4H-silicon carbide, Ga_Si center, 4H polytype, charge 0, spin 1/2, on the hexagonal site of Si, about C1 symmetry, nucleus: C with 3 Si at 1.85 to 1.87 Å and 1 Ga at 2.01 Å, 3.26 Å from the atom with the most spin; PBEsol on HSE06 geometries; ¹³C isotropic hyperfine parameter a_iso: 4.77 MHz; anisotropic ¹³C HFC A_aniso (A∥ = A_iso + 2A_aniso): 7.90 MHz; spin density integrated over the atom's Voronoi cell: 0.077 electrons